First-principles data

1. tetragonal BeCu$_2$GeS$_4$ in I-4: r2SCAN calculated lowest direct band-gap energy E$_{dir}$ 1.443 eV